Simulation summary

r²SCAN gives Zr₃HfSb₄ [R3, No. 146] a quadrupole coupling size (Zr) of 12.7 MHz and a highest NQR line (Zr) of 3.82 MHz.
r²SCAN predicts that Be₃As₂O₈ [C2/c, No. 15] has a calculated least direct gap of 5.23 eV.
r²SCAN+rVV10 gives GaBa₃O [Pm3̄m, No. 221] an interband ε2 (3 eV) of 5.9 and an interband ε2 (5 eV) of 3.3.
r²SCAN predicts that Ga3Ge [P4/mmm] has an interband ε2 (0.5 eV) of 124, an interband ε2 (0.75 eV) of 68, an interband ε2 (1 eV) of 42, an interband ε2 (1.25 eV) of 26, an interband ε2 (1.5 eV) of 20 and an interband ε2 (2 eV) of 16.